Within HISS, an In vacancy near the interface of Al₂O₃ on In-terminated InP(001) (0.2 Å into the InP from interface 1, the upper cation-terminated (001) face of InP against Al₂O₃, site bonded to 3 O + 2 P) (remark: one site in one model; shallow levels aren't counted; the defect moves or rebonds away from this site; includes a wider rearrangement of the stack) is found to have an equilibrium trap charge state with the Fermi level at Ev of InP of 3 e and an equilibrium charge state with EF at the conduction band edge of InP of -3 e.